NaInS2 (R3m) was studied in r2SCAN, where its volumetric mass density equals 3.933 g/cm³, its mean distance to the closest neighbouring atom equals 2.708 angstrom, its length of lattice vector a equals 3.796 angstrom, its unit-cell edge length c equals 20.49 angstrom and its average nearest-neighbor distance at the 6-coordinate In site equals 2.643 angstrom.
Mn2CoGe (F-43m) (+0.75% strain applied along the [001] axis) was studied in PBEsol (remark: doubtful), where its DOS within ~0.2 eV of E_F equals 0.829 states/eV per atom, its ⟨v_F⟩ equals 1.242 10⁵ m/s, its spin polarization ratio near the Fermi energy equals 97.27 %, its highest spin moment of any atom equals 2.642 μB, its elastic strain energy equals 0.207 meV atom⁻¹ and its uniaxial stress (tension positive) equals 0.852 GPa.
Within PBEsol, PrMn2Si2 (I4/mmm) is found to have a DOS within ~0.4 eV of E_F of 1.637 states/eV per atom, a spin polarization ratio near the Fermi energy of 53.19 % and a highest spin moment of any atom of 1.687 μB.
SrZn2O3 (Immm) was studied in PBEsol, where its K_0 equals 132 GPa.
Zr2VAl3 (R-3m) (-1.2% strain applied along the [0001] axis) was studied in LDA, where its net spin moment equals 0.00 Bohr magnetons per atom.
NiS2 (P-3m1) (on the lattice of NiSe2) was studied in rSCAN, where its calculated band-gap energy equals 0.00 eV. Experimentally, unstrained NiS2 (vaesite, Pa-3) has a band gap of 0.3 eV (300 K, approximate value).
Within AM05, LaCuO2 (P63/mmc) is found to have a lowest optical-branch frequency at the BZ center (negative for an imaginary mode) of 30.75 cm-1.
Within LDA, GaB3P4 (Cm) is found to have a Hill-averaged shear modulus G_H of 110.7 GPa, an isotropic Young's modulus in the Voigt–Reuss–Hill (VRH) scheme of 264.0 GPa, a highest Γ-point phonon frequency of the simulation cell of 749.4 cm-1, an enthalpy of mixing ΔH_mix from the P63mc end members BP and GaP of 220.5 meV atom⁻¹, a Poisson's ratio from the Hill-averaged bulk and shear moduli of 0.193 and a Vickers hardness predicted by an empirical model of 16.71 GPa.